Calculated properties

Q: What does DFT-HSE06 give for SrGaAsO (space group P6$_3$mc)?
A: The computed minimum direct band gap is 2.15 eV.

Task: estimate the DFT-HSE06 result for Sr$_3$AsN (space group Pm$\bar{3}$m).
Answer: computed minimum direct band gap 1.24 eV and computed energy gap including spin-orbit interaction 1.21 eV

Task: estimate the DFT-HSE06 result for KMgAs (space group P4/nmm).
Answer: computed minimum direct band gap 2.06 eV

Task: estimate the r2SCANh result for Ag$_8$Al$_7$SbO$_{16}$ (space group P1).
Answer: computed minimum direct band gap 2.46 eV, computed energy gap including spin-orbit interaction 2.30 eV, mass density 5.71 g cm⁻³ and decomposition energy ΔE$_d$ (compound minus competing phases) 133 meV/atom

Task: estimate the DFT-HSE06 result for Y$_3$BiS$_6$ (space group P2$_1$/m).
Answer: computed minimum direct band gap 2.65 eV and computed energy gap including spin-orbit interaction 2.03 eV

Task: estimate the r2SCAN+rVV10 result for NaHoTe2 (space group R-3m) (remark: 4f levels left out).
Answer: computed minimum direct band gap 2.58 eV

Q: What does DFT-HSE06 give for Zn$_7$P$_{10}$ (space group Fdd2)?
A: The computed minimum direct band gap is 2.31 eV.

Q: What does DFT-HSE06 give for Y$_3$Pd(PO$_4$)$_4$ (space group P1)?
A: The computed minimum direct band gap is 2.63 eV.

Task: estimate the DFT-HSE06 result for Er$_2$Ge$_2$O$_7$ (space group Fd$\bar{3}$m) (remark: 4f levels left out).
Answer: computed minimum direct band gap 5.51 eV

Q: What does DFT-HSE06 give for NaMgAs (space group P4/nmm)?
A: The computed minimum direct band gap is 1.82 eV and the computed energy gap including spin-orbit interaction is 1.73 eV.

Task: estimate the DFT-HSE06 result for ZnSiF$_6$ (space group R$\bar{3}$).
Answer: computed minimum direct band gap 8.77 eV

Q: What does DFT-HSE06 give for mullite-type PbAlO(BO$_3$)?
A: The computed minimum direct band gap is 4.16 eV.

Task: estimate the DFT-HSE06 result for Ir$_4$Ge$_5$ (space group P$\bar{4}$c2).
Answer: computed minimum direct band gap 0.49 eV

Q: What does HSE06+D3 give for ordered CuInSe$_{1.5}$S$_{0.5}$ (space group C2)?
A: The computed minimum direct band gap is 1.06 eV, the computed energy gap including spin-orbit interaction is 1.00 eV, the mass density is 5.67 g cm⁻³ and the decomposition energy ΔE$_d$ (compound minus competing phases) is 1 meV/atom.
Experiment gives CuInSe1.5S0.5 (alloy, I-42d) a band gap of 1.0 eV (film, spray pyrolysis).

Task: estimate the DFT-HSE06 result for Zn$_2$Sb$_2$O$_7$ (space group C2/c).
Answer: computed minimum direct band gap 3.54 eV and computed energy gap including spin-orbit interaction 3.42 eV

Task: estimate the r2SCANh result for Mg2GeSiN4 (space group Pmn21).
Answer: computed minimum direct band gap 3.91 eV, computed energy gap including spin-orbit interaction 3.91 eV, mass density 3.86 g cm⁻³ and decomposition energy ΔE$_d$ (compound minus competing phases) 55 meV/atom

Task: estimate the DFT-HSE06 result for Tl2Te5O13 (space group P-1).
Answer: computed minimum direct band gap 3.18 eV and computed energy gap including spin-orbit interaction 3.10 eV

Task: estimate the DFT-HSE06 result for Zn2In2O5 (space group R3m).
Answer: computed minimum direct band gap 2.46 eV

Q: What does DFT-HSE06 give for Rb₂CuTaTe₄ (space group Fddd)?
A: The computed minimum direct band gap is 1.87 eV and the computed energy gap including spin-orbit interaction is 1.50 eV.

Task: estimate the DFT-HSE06 result for smithsonite (ZnCO$_3$) (space group R$\bar{3}$c).
Answer: computed minimum direct band gap 6.82 eV, mass density 4.40 g cm⁻³ and decomposition energy ΔE$_d$ (compound minus competing phases) 21 meV/atom
When it is measured, the density is 4.4343 g/cm³ (smithsonite, 299 K, X-ray).

Task: estimate the DFT-HSE06 result for SrMgO2 (space group Pnma).
Answer: computed minimum direct band gap 4.69 eV and computed energy gap including spin-orbit interaction 4.69 eV

Task: estimate the DFT-HSE06 result for PbMg$_2$F$_6$ (space group P$\bar{3}$1m).
Answer: computed minimum direct band gap 6.75 eV and computed energy gap including spin-orbit interaction 6.10 eV

Q: What does DFT-HSE06 give for CuIn2AsTe2 (space group I-4m2)?
A: The computed minimum direct band gap is 0.63 eV and the computed energy gap including spin-orbit interaction is 0.42 eV.

Q: What does r2SCANh give for Ga3AlP4 (space group I-42m)?
A: The computed minimum direct band gap is 2.39 eV, the mass density is 3.69 g cm⁻³ and the decomposition energy ΔE$_d$ (compound minus competing phases) is 4 meV/atom.

Q: What does DFT-HSE06 give for LiNdTi$_2$O$_6$ (space group Pmc2$_1$) (remark: 4f levels left out)?
A: The computed minimum direct band gap is 4.82 eV and the computed energy gap including spin-orbit interaction is 4.72 eV.

Task: estimate the DFT-HSE06 result for CaMo$_5$O$_8$ (space group P2$_1$/c).
Answer: computed minimum direct band gap 0.70 eV and computed energy gap including spin-orbit interaction 0.69 eV

Task: estimate the HSE06+D3 result for BiGaSe$_3$ (space group Pm).
Answer: computed minimum direct band gap 1.86 eV, computed energy gap including spin-orbit interaction 1.48 eV, mass density 6.33 g cm⁻³ and decomposition energy ΔE$_d$ (compound minus competing phases) 44 meV/atom

Q: What does r2SCAN+U give for Li7W5O16 (space group P-1)?
A: The computed minimum direct band gap is 1.68 eV and the computed energy gap including spin-orbit interaction is 1.58 eV.

Task: estimate the HSEsol result for MgCdSi2As4 (space group I-4).
Answer: computed minimum direct band gap 1.78 eV, mass density 4.43 g cm⁻³ and decomposition energy ΔE$_d$ (compound minus competing phases) -2 meV/atom

Task: estimate the DFT-HSE06 result for Ba2P2TeO9 (space group P-1).
Answer: computed minimum direct band gap 5.18 eV and computed energy gap including spin-orbit interaction 5.12 eV

Task: estimate the DFT-HSE06 result for Y$_2$MoO$_6$ (space group C2/c).
Answer: computed minimum direct band gap 3.44 eV

Task: estimate the DFT-HSE06 result for RaGe2O5 (space group Cmce).
Answer: computed minimum direct band gap 3.78 eV, mass density 7.29 g cm⁻³ and decomposition energy ΔE$_d$ (compound minus competing phases) 79 meV/atom